First-principles data

Calculations on the (0001) surface of beta-Si3N4 (P63/m) (4.4 Å film) with LDA (remark: doubtful: it includes the strain energy of another functional's geometry) yield a surface energy γ of 3.24 J m-2. As measured, Si3N4 (phase not stated) has a mean surface energy of 1.8 J/m² (powder, clean, not oxidised).